Computed values

crystal, space group, method, remark, mixing energy relative to BaSnO3 and BaZrO3 in the Pm-3m structure [meV per atom]
Ba3 O9 Sn2 Zr1, No. 164, HSE, doubtful: it includes the strain energy of another functional's geometry, -17.97